Computed values

compound & case & method & substitution energy E$_{sub}$ [eV] \\
\hline
C14 Laves phase TiCr$_{2}$ & Si substitutional on Cr (6-fold site), substitution level 1/24 & HSE & -2.8 \\